First-principles data

* Al4Sn2TeS in I-4: PBEsol elastic constant C33 72.79 GPa, elastic constant C44 30.79 GPa, Poisson's ratio (Hill average) 0.292, longitudinal speed of sound in a polycrystal 4.622 km/s, transverse speed of sound in a polycrystal 2.505 km/s, elastic Debye temperature 276.9 K
* rhombohedral Na3Ag3Sb2 in R-3m: r²SCAN volume 25.9 Å³/atom